{"compound": "cadmium telluride (CdTe)", "system": "beryllium-for-cadmium substitution", "method": "r²SCAN+rVV10", "Bader charge of the Be atom (defect charge 0) [e]": 1.55}